Ir3InAl2 (110) [P4/mmm, tetragonal], 4.2 Å slab
functional: DFT-PBEsol
vacuum work function: 4.91 eV

Ti3AlC [R-3m]
functional: HSE03
near-Fermi-level density of states (DOS, window half-width ≈ 0.4 eV): 0.514 states/eV per atom

MgCdS2 [Pna21, orthorhombic]
functional: hybrid DFT (HSE06)
ΔEf: -1.15 eV per atom

Ti8Al2C3N3 [P3m1, trigonal]
functional: DFT-PBEsol
compression modulus: 195 GPa

La2Pd2Sn [P4/mbm]
functional: PET-MAD-S 1.6 (machine-learned potential)
atomic volume: 24.9 Å3/atom

CaIr2GaSi (100) [P4/nmm, tetragonal], 4.1 Å slab
functional: hybrid DFT (HSE06)
remark: doubtful
near-Fermi-level density of states (DOS, window half-width ≈ 0.2 eV): 0.419 states/eV per atom

AuZn5 (100) [P21/m, monoclinic], 7.7 Å slab
functional: DFT-PBEsol
near-Fermi-level density of states (DOS, window half-width ≈ 0.2 eV): 0.373 states/eV per atom

In5P3As2 (100) [C2, monoclinic], 14.1 Å slab
functional: DFT-PBEsol
E_vac − E_VBM: 4.47 eV